Calculated properties

Calculations on the reaction GeH3C4H9(g) → GeH2C4H9* + H* (dissociative adsorption) at the two atoms of one dimer (bare Si and bare Si) on clean Si(001)-2×1 (2.36 nm² cell) with r2SCAN+rVV10 yield a Ge-Si distance at the transition state (a bond that the reaction forms) of 3.03 Å, a H-Si distance at the transition state (a bond that the reaction forms) of 1.59 Å, a Ge-H distance at the transition state (a bond that the reaction breaks) of 1.82 Å and a lower bound on the transition state's imaginary frequency of 106 cm-1.